1. bixbyite indium oxide (Ia-3, no. 206), F on the O site neighboring Zn on the In site (FO–ZnIn), charge +1, spin 1/2, on the In site with 6 O at a mean 2.19 Å, about C1 symmetry, nucleus: In with 6 O at 2.12 to 2.39 Å, 4.78 Å from the atom with the most spin: r2SCAN on HSE06 geometries e²Qq/h of ¹¹⁵In -106 MHz, N↑ − N↓ in the atom's Voronoi cell -0.003 electrons